When zinc blende GaN with Li on 12.5% of the cation sites and Zr on 25% of the cation sites (stress-free, one quasi-random Ga30Zr12Li6N48 cell) is calculated with r2SCAN+rVV10, the effective coordination number of N is 3.9 and the mean bond length of N is 1.994 Å.
When Sr-Si codoped zincblende GaN with 4.17% and 4.17% of the cations replaced, respectively (stress-free, one quasi-random Ga44Sr2Si2N48 cell) is calculated with r2SCAN+rVV10, the effective coordination number of N is 3.8 and the mean bond length of N is 1.938 Å.